Simulation summary

Task: estimate the DFT (PBEsol) result for CrB-type scandium monosilicide (Cmcm).
Answer: density of states N(E) averaged over approximately E$_{F}$ ± 0.2 eV 0.521 states/eV per atom and mean carrier speed at the Fermi energy 4.299 10⁵ m/s

Task: estimate the hybrid DFT (HSE06) result for a Mg$_{5}$ZnGa$_{4}$(110) slab (P4/mmm) (t$_{film}$ = 7.0 Å) (remark: doubtful).
Answer: density of states N(E) averaged over approximately E$_{F}$ ± 0.2 eV 0.307 states/eV per atom

Task: estimate the TM result for a sheet of TiCr$_{3}$Te$_{8}$ (R$\bar{3}$m) (1L).
Answer: density of states N(E) averaged over approximately E$_{F}$ ± 0.2 eV 0.401 states/eV per atom, spin polarization near E$_{F}$ 46.69 % and largest atomic spin magnetic moment 2.818 Bohr magnetons

Q: What does optPBE-vdW give for a (101) film of Fe$_{8}$N (approximately 8 Å thick, with Co on the outermost Fe sites)?
A: The density of states N(E) averaged over approximately E$_{F}$ ± 0.2 eV is 1.008 states/eV per atom, the spin polarization near E$_{F}$ is -27.80 % and the largest atomic spin magnetic moment is 2.813 Bohr magnetons.

Q: What does LDA (VWN) give for RuNiCuAl$_{2}$ (I4mm)?
A: The density of states N(E) averaged over approximately E$_{F}$ ± 0.2 eV is 0.437 states/eV per atom.

Task: estimate the r2SCAN+SOC result for ZrTiPdIn (P4mm).
Answer: density of states N(E) averaged over approximately E$_{F}$ ± 0.2 eV 0.975 states/eV per atom and mean carrier speed at the Fermi energy 2.742 10⁵ m/s

Task: estimate the DFT (PBEsol) result for a La$_{5}$CS$_{4}$(110) slab (I4/m) (t$_{film}$ = 12.9 Å).
Answer: density of states N(E) averaged over approximately E$_{F}$ ± 0.2 eV 0.435 states/eV per atom

Q: What does HSEsol+SOC give for a (100) film of CaAu$_{2}$GaAl (approximately 8 Å thick, with Zn on the outermost Al sites)?
A: The density of states N(E) averaged over approximately E$_{F}$ ± 0.2 eV is 0.426 states/eV per atom.